Compound & Symmetry & Method & Result \\
\hline
CsCdCmTe3 & Cmcm, No. 63 & r²SCAN+rVV10 & principal EFG component V_zz at the Cs site 2.55 ×10²¹ V/m²; η_Q(Cs) 0.34; magnitude of the Cs quadrupole coupling constant 0.211 MHz; highest Cs NQR frequency 0.045 MHz; principal EFG component V_zz at the Cd site -5.43 ×10²¹ V/m²; η_Q(Cd) 0.31 \\
MnPtSi & P-6m2 & r²SCAN & principal EFG component V_zz at the Mn site -0.36 ×10²¹ V/m²; η_Q(Mn) 0.00; magnitude of the Mn quadrupole coupling constant 2.89 MHz; highest Mn NQR frequency 0.867 MHz; principal EFG component V_zz at the Si site 4.79 ×10²¹ V/m²; η_Q(Si) 0.00 \\